The V(Te)^0 defect in MgZnSeTe [R3m] (supercell of 28 atoms) was studied in GW (G0W0@PBEsol), where its theoretical largest gap near EF equals 1.476 eV and its theoretical electronic gap between occupied and empty levels equals 1.476 eV.
the Hf2B3 (100) surface [Cmcm] (6.9 Å thick) was studied in HSEsol, where its density of states within about 0.2 eV of the Fermi energy equals 0.405 states/eV per atom.
ZrInN2 [P4/nmm] was studied in GGA-PBEsol, where its density of states within about 0.4 eV of the Fermi energy equals 0.188 states/eV per atom.
Within DFT-LDA, NbPtCu3Ni [R3m] (remark: doubtful: the average over energy may be far from the value at the Fermi level itself, and can even change the other way) is found to have a density of states within about 0.4 eV of the Fermi energy of 0.524 states/eV per atom.
Within GGA-PBEsol, the (100) surface of Cd5Se3Te2 [I-4m2] (4.4 Å film) is found to have an E_vac − E_CBM of 3.7 eV.
Within r2SCAN+D3(BJ)-ATM, Cu substituting for Cd in CdZn2Te3 [Cc] (1 in 6) (remark: doubtful: it includes the strain energy of another functional's geometry) is found to have a substitution energy E_sub of 1.4 eV.
The W(V) defect in TiVMo6 [P4/mmm] (1-in-4 replacement) was studied in PET-MAD-S 1.6 (machine-learned potential), where its substitution energy E_sub equals 0.3 eV.
Within r2SCAN+D3(BJ), the P(Se) defect (site 2 of 2) in Cd2Zn2SSe3 [Amm2] (1-in-12 replacement) (remark: doubtful: it includes the strain energy of another functional's geometry) is found to have a substitution energy E_sub of 2.2 eV.
The Ti(Mo) defect in MoAl5 [P6322] (1-in-6 replacement) was studied in GGA-PBEsol, where its density of states within about 0.4 eV of the Fermi energy equals 0.290 states/eV per atom.
Within HSE06 hybrid DFT, the V(La)^0 defect (site 2 of 2) in LaZnSi [P63/mmc] (relative to the pure elements, supercell of 36 atoms) (remark: doubtful: it includes the strain energy of another functional's geometry) is found to have a ΔEf of 4.4 eV.
CuGeAsSe [R3m] was studied in PET-OMat-S (machine-learned potential), where its K0 equals 60 GPa.
The Pb(Li) defect (next to 1 As, 3 Li and 2 Sb) in Cs2Li4AsSb [Pmm2] (1-in-16 replacement) was studied in RS-DDH, where its theoretical largest gap near EF equals 0.869 eV and its maximum atom-resolved spin moment equals 0.028 Bohr magnetons.